First-principles data

Formula & Space group & System & Method & Remark & Result & experimental value \\
\hline
MnNi$_5$ & P4/mmm & - & DFT-PBEsol & not the ground state & volume 10.3 Å³/atom & - \\
NbTaV & Imma & +1.5% shear strain between [100] and [001] & DFT-HSE06 & - & calculated band gap 0.00 eV & - \\
Ti$_3$Si$_4$C$_7$ & R3m & - & DFT-HSE06 & - & energy of formation -0.21 eV/atom & - \\
Ba$_3$GeS$_4$O & R3m & - & DFT-HSE06 & - & calculated band gap 3.68 eV & Ba3GeS4O (orthorhombic): band gap = 3.63 eV \\
RbCdSbBr2Cl4 & C2 & - & DFT-PBEsol & doubtful & hole mass (harmonic mean over directions) 4.325 m_e & - \\
Ca$_2$IrZnC & P4/mmm & - & SOGGA & - & density of states within about 0.2 eV of the Fermi level 0.449 states/eV per atom & - \\
dimagnesium germanide (Mg$_2$Ge) & P-62m & - & vdW-DF2 & - & volume 21.3 Å³/atom & - \\
Ba$_2$SrO$_3$ & Immm & - & SevenNet-0 (machine-learned potential) & - & volume 20.6 Å³/atom & - \\
CdIn$_4$P$_4$Se & R3m & sheared by +2.4% between the [1-100] and [11-20] axes & DFT-PBEsol & - & energy relative to the unstrained cell 1.485 meV/atom; shear stress 0.766 GPa & - \\
MgPt$_2$Ga & P4/mmm & - & DFT-HSE06 & - & volume 14.9 Å³/atom & - \\
CuInGa$_4$O$_8$ & F-43m & - & BEEF-vdW & - & density of states within about 0.4 eV of the Fermi level 0.499 states/eV per atom; largest spin moment on one atom 0.067 μB & - \\
K$_6$PbGeSe$_6$ & Cm & - & DFT-r2SCAN & - & volume 33.6 Å³/atom & - \\
Rh$_2$Ga$_2$Sn & P-3m1 & - & optB86b-vdW & - & volume 17.2 Å³/atom & - \\
RuSn$_2$ & I4/mcm & - & DFT-r2SCAN & - & resistivity from phonons at 300 K (in the basal plane) 18.23 μΩ cm; resistivity from phonons at 300 K (along c) 34.75 μΩ cm; electron-phonon coupling constant λ 0.576; electrons' mean free path at 300 K 5.614 nm & - \\
RhIn$_2$ & P4/mmm & - & DFT-PBEsol & - & density of states within about 0.2 eV of the Fermi level 0.487 states/eV per atom; mean Fermi velocity 7.220 10⁵ m/s; shear modulus (Hill average) 48.09 GPa; Young's modulus (Hill average) 126.0 GPa; elastic constant C11 193.0 GPa; elastic constant C12 39.25 GPa & - \\
Ag2HgGeTeSSe2 & P1 & - & PBEsol+D3(BJ) & doubtful: it includes the strain energy of another functional's geometry & energy of mixing from Ag2HgGeS2Se2 and Ag2HgGeTe2Se2 in the C2 structure 8.618 meV/atom & - \\